Computed values

[DFT-PBEsol] C3Si2 in R3m: density = 3.160 g/cm³, mean distance to the nearest neighbour = 1.732 Å, lattice constant a = 2.991 Å, lattice constant c = 37.53 Å, mean distance from the C site to its 4 nearest neighbours = 1.796 Å